Calculated properties

When CuLaP2Se6 (monolayer, CuInP2S6-type) (undisplaced configuration, lattice relaxed independently) is calculated with r2SCAN+rVV10 (remark: not checked against measurements), the energy measured from the polar state is 140.58 meV per 10-atom cell.

When CuBiP2Se6 (monolayer, CuInP2S6-type) (in a form with the mobile ion in the middle plane, moved towards the other metal, on the polar form's lattice) is calculated with DFT (LDA) (remark: not checked against measurements), the energy measured from the polar state is 5.39 meV per 10-atom cell.